## rhombohedral Li4TaBiNb2O12 (R3, #146)
DFT-PBEsol results
elastic-constant Debye temperature TD: 531.5 K

## trigonal TaNbSi2C4 (P3m1, #156), Si-site In (site 1 of 2), 1 in every 8 substituted
WC results
remark: doubtful: it includes the strain energy of another functional's geometry
ΔE_sub: 1.91 eV

## orthorhombic FeNiB2 (Amm2, #38), neutral Fe antisite on the Ni site, 24-atom cell, chemical potentials of the pure elements
MACE-MPA-0 (machine-learned potential) results
energy of formation: -0.46 eV

## cubic Li2AuGe (F-43m, #216), neutral missing Li atom (next to 4 Ge and 4 Li), 32-atom cell, chemical potentials of the pure elements
DFT-r2SCAN results
energy of formation: 1.04 eV

## (11-20)-oriented trigonal GeSi4C surface (P3m1, #156), film thickness 3.6 Å
DFT-PBE results
conduction band minimum below the vacuum level: 4.41 eV

## orthorhombic GaB2P3 (Cmc21, #36)
DFT-PBE results
a-axis lattice constant: 3.384 angstrom
cell parameter along the b axis: 18.07 angstrom
c lattice constant: 5.656 angstrom

## hexagonal ScSn3 (P63/mmc, #194)
r2SCAN+SOC results
density of states within about 0.2 eV of the Fermi energy: 0.591 states/eV per atom

## (11-20)-oriented trigonal MgCdZn2O4 surface (P3m1, #156), film thickness 5.0 Å
DFT-PBE results
surface energy per unit area: 0.87 J/m^2

## tetragonal TlInSe2 (thallium indium selenide) (I4/mcm, #140), (101) surface plane, film thickness 7.6 Å
PET-MAD-S 1.6 (machine-learned potential) results
surface energy per unit area: 0.46 J/m^2

## monoclinic WMoTe4 (Pm, #6), Te-site Bi (site 4 of 8), 1 in every 16 substituted
DFT (LDA) results
remark: doubtful: the k-mesh, or the interpolation on it, may be too coarse
density of states within about 0.4 eV of the Fermi energy: 0.359 states/eV per atom

## (11-20)-oriented trigonal CaGaGeH surface (P3m1, #156), film thickness 10.4 Å
PET-OMat-S (machine-learned potential) results
surface energy per unit area: 0.72 J/m^2

## cubic BAs (F-43m), (110) surface, 20.4 Å film
DFT-PBE results
conduction band minimum below the vacuum level: 4.75 eV

## tetragonal PdZnAl4 (I422, #97), Zn-site Cd, 1 in every 4 substituted
DFT (LDA) results
density of states within about 0.4 eV of the Fermi energy: 0.350 states/eV per atom

## cubic CsO4Cl (F-43m), (001) surface, 16.2 Å film
PBE0@PBE results
conduction band minimum below the vacuum level: 0.68 eV

## trigonal GST147
optB88-vdW results
calculated width of the largest electronic gap close to EF: 0.329 eV
calculated HOMO-LUMO gap: 0.329 eV
experiment: GeSb4Te7 (amorphous): optical gap = 0.5 eV (film, optical transmission)

## tetragonal NbAs (niobium monoarsenide) (I41md, #109), (100) surface plane, film thickness 6.9 Å
DFT-PBE results
remark: doubtful: it includes the strain energy of another functional's geometry
surface energy per unit area: 2.16 J/m^2

## Ir (iridium), (001) slab, thickness of about 10 Å, with substitution of the outermost Ir by Pt
DFT-PBE results
vacuum work function: 5.47 eV

## (11-20)-oriented rhombohedral KO3Br surface (R3m, #160), film thickness 9.1 Å
DFT-PBE results
conduction band minimum below the vacuum level: 2.31 eV

## wurtzite LiBr (P63mc), neutral Li vacancy, 36-atom cell, Li-rich
optB88-vdW results
remark: doubtful: it includes the strain energy of another functional's geometry
energy of formation: 4.53 eV

## monoclinic Ge2Si3 (Cm, #8), neutral missing Si atom (site 3 of 6), 30-atom simulation cell
DFT (LDA) results
calculated HOMO-LUMO gap: 0.000 eV

## monoclinic SnGe2Si7C2 (Cm, #8)
DFT-r2SCAN results
crystallographic density Dx: 3.793 g/cm³
⟨dNN⟩: 2.120 angstrom
a-axis lattice constant: 16.09 angstrom
cell parameter along the b axis: 3.611 angstrom
c lattice constant: 7.514 angstrom
interaxial angle β in the conventional cell: 103.6 degrees

## hexagonal DyLaRu6BC3 (P-6m2, #187)
DFT-PBE results
density of states within about 0.4 eV of the Fermi energy: 0.799 states/eV per atom
spin polarisation near the Fermi level: -38.09 %
largest single-site spin moment (m_max): 4.635 μB

## CoNiPd2Ge2Si2 (Pm)
DFT-PBEsol results
mean atomic volume: 14.1 Å3/atom

## TaNb (Pm-3m)
DFT-r2SCAN results
remark: doubtful: it includes the strain energy of another functional's geometry
ΔH_mix from the Im-3m end members Ta and Nb: 0.925 meV atom⁻¹